First-principles data

When splitting of W(C6H6)2* into co-products W(C6H6)* and C6H6* on the (110) face of tungsten is calculated with optB88-vdW//rev-vdW-DF2 (remark: this method puts whole depositions too far uphill; an adsorbate's ring lies on the surface, and has nearly left its metal), the reaction energy (each species adsorbed separately) is -4.17 eV. When h-BN-like bulk Al0.67Sc0.33N (layers kept flat) with 8.33% cation-site Si and 8.33% anion-site C substitution (fully relaxed, single Al28Sc16Si4C4N44 SQS) is calculated with r2SCAN+rVV10, the volume per cation site is 21.84 Å³ and the c/a ratio is 1.268. We ran r2SCAN+rVV10//rev-vdW-DF2 on Al(CH3)3 adsorbed on Al-terminated θ-CuAl2(001) precovered with 1.1 iPr-amd per nm² (1.83 nm² cell, iPr-amd: N,N'-diisopropylacetamidinate) (remark: the same calculation in rev-vdW-DF2 missed its lab check on clean surfaces; the clean surface's cell may differ in width) and found that its change in adsorption energy from the clean surface (positive if weaker) is -0.01 eV. When the reaction SiH3N(CH3)2* → N(CH3)2* + SiH3* on Si-terminated IrSi(011) (axes b < a < c) precovered with 7.6 Cl per nm² (surface cell area 1.57 nm²) is calculated with rev-vdW-DF2 (remark: this method missed its lab check on clean surfaces' barriers; the layer rearranges into a higher form than its reference, and a lower one may exist), the energy of the transition state relative to the gas-phase reactant is 1.47 eV. We ran PBEsol ΔSCF on r2SCAN geometries on a complex of B on the Ga site and Be in an interstitial position in Ga1 N1 (charge 0, atom: Be with 2 N at 1.64 to 1.66 Å, 1 B at 2.00 Å and 1 Ga at 2.09 Å, part of the defect) (remark: such values missed their lab check, which had only other elements) and found that its core-level Be 1s binding-energy shift (relative to Be on Ga's site at charge -1) is 0.00 eV. When an In atom (bonded to 7 O at 2.13 to 2.62 Å) in amorphous multicomponent oxide with In, Ga and Zn cations in a mole ratio of 2:1:1 (melt-quench model no. 8, without defects) is calculated with LAK on r2SCAN geometries (remark: such values missed their lab check, which had only other elements; a learned potential made the glass), the quadrupole coupling C_Q of ¹¹⁵In is -164 MHz. When a Ga atom (with a share of the trapped electrons; neighbours O at 1.86, 1.90 and 1.98 Å; nearest metal Ga at 2.43 Å; 1.47 Å from the defect) at an O vacancy (charge 0; the missing O was bonded to 2 Ga and 1 Zn; nearest metals Ga at 1.5 Å, Ga at 1.6 Å, Zn at 2.4 Å, Ga at 3.3 Å and Zn at 3.5 Å) in amorphous In-Ga-Zn oxide (In:Ga:Zn = 1:3:6) is calculated with r2SCAN (remark: a learned potential made the glass), the gain of s electrons in the atom's sphere (relative to the same atom without the defect) is 0.11. We ran PBEsol on HSE06 geometries on Zr on Al's site next to Zr on Al's site in wurtzite AlN (P63mc) (charge -1, spin 1/2, about Cs symmetry, nucleus: Al with 4 N at 1.88 to 1.90 Å, 5.4 Å from the atom with the most spin, mean of 2 alike) and found that its quadrupole coupling eQVzz/h of ²⁷Al is 1.65 MHz and its net spin on the atom (in its Voronoi cell) is 0.002 electrons. We ran r2SCAN+rVV10 on polar orthorhombic (Pca21) Hf0.5Zr0.5O2 with Ba on 6.25% of the cation sites and compensating vacancies on 3.12% of the O sites ((111) layer biaxially strained by 0%, one Hf15Zr15Ba2O62 quasirandom cell, no configurational averaging) and found that its mean Bader charge of Ba is 1.53 e, its mean Bader charge of Hf is 2.72 e, its mean Bader charge of Zr is 2.67 e and its mean Bader charge of O is -1.35 e. We ran HSE06 on r2SCAN geometries on an O atom (bonded to 1 In and 2 Ga; 3.98 Å from the defect) at an O vacancy holding one H (charge +1; as H on metal; the missing O was bonded to 1 In, 1 Ga and 1 Zn; nearest metals Ga at 1.9 Å, In at 2.1 Å, Zn at 2.2 Å, Ga at 3.5 Å and Zn at 3.6 Å) in amorphous multicomponent oxide with In, Ga and Zn cations in a mole ratio of 1:4:1 (remark: such values missed their lab check; a learned potential made the glass) and found that its quadrupole coupling C_Q of ¹⁷O is 4.74 MHz. We ran PBEsol on Cu1 Pd1 (Pm-3m) (sheared along [1-11] on (110), cell otherwise free to relax) (remark: so low a stress is rough, and there may be a later peak; past the first instability in r2SCAN) and found that its true shear stress (at 7% shear strain) is 1.22 GPa, its true shear stress (at 8.8% shear strain) is 1.29 GPa, its true shear stress (at 10.5% shear strain) is 1.27 GPa and its true shear stress (at 14% shear strain) is 0.37 GPa. We ran DD-r2SCAN on a complex of Zr on the Ga site and a Ga vacancy defect in β-Ga2O3 (C2/m) (first Ga site 4-coordinate by O, mean 1.84 Å, second Ga site 4-coordinate by O, mean 1.84 Å, spin-only moments 2 μB (charge +2) and 1 μB (charge +1)) (remark: the same atoms are lower as another defect; one charge is never the lowest (negative U); the pair isn't bound at some charges; the host also self-traps holes; such values missed their lab check) and found that its vertical emission energy if radiative (hole capture at charge +1) is 0.33 eV and its vertical photoionization energy (hole release from charge +2) is 4.63 eV. We ran r2SCAN on an O atom (bonded to 3 In and 1 Zn; 3.70 Å from the defect) at an O vacancy with one H 2.7 Å away (charge -1; as H on metal; the missing O was bonded to 1 In, 1 Ga and 1 Zn; the metals nearest to the vacant site are Zn at 1.8 Å, In at 1.8 Å, In at 2.8 Å, In at 2.9 Å and Ga at 3.1 Å) in amorphous In-Ga-Zn oxide (In:Ga:Zn = 4:2:3) (remark: not checked against measurements; a learned potential made the glass; metals trap two of the electrons, and in HSE06 such forms are almost never as stable as charge +1; without the cell's charged background, about 0.2 eV higher per unit of positive charge; with the core hole its sign may differ) and found that its initial-state O 1s binding-energy shift (relative to its element's mean in the defect-free film) is -0.27 eV and its initial-state O 1s binding-energy shift (relative to the same atom without the defect) is -0.21 eV. When one H2O molecule in amorphous MgSiO3 network (at one cell's bottleneck, in a ring of 1 Mg, 4 Si and 5 O atoms, centred 1.8 Å from the nearest atom of the undisturbed glass, closest contact H to O 1.57 Å) is calculated with PBE0-D3(BJ) on r2SCAN+rVV10 geometries (remark: not checked against measurements; a learned potential made the glass; bonds of the glass change; for the intact gas, which may also react with the glass; a lower path may be missing), the barrier to permeation (highest point of the easiest path through the glass, relative to the free gas) is 1.56 eV and the barrier to diffusion (highest point of the easiest path through the glass, relative to the lowest site) is 2.88 eV. We ran TASK on r2SCAN+rVV10 geometries on Sb-doped 2H-MoS2 (P63/mmc) with 2.08% of S sites substituted (7.7×10²⁰ cm⁻³) (layered bulk crystal, periodic neutral dopants, pristine r2SCAN+rVV10 cell, no SOC) (remark: the same calculation in HSE06 missed its lab check; the band edge that is followed isn't the host's outermost in this method) and found that its theoretical change in the band gap on doping (between the host-like band edges) is -0.092 eV. When an O atom (bonded to 1 In and 2 Ga; 3.21 Å from the defect) at interstitial H (charge +1; as a hydroxyl; nearest metals Ga at 2.5 Å, In at 2.6 Å, Ga at 2.6 Å, In at 2.7 Å and In at 2.9 Å) in amorphous In-Ga-O with In:Ga = 1:2 is calculated with HSE06 on r2SCAN geometries (remark: such values missed their lab check; a learned potential made the glass), the quadrupole coupling C_Q of ¹⁷O is 6.42 MHz.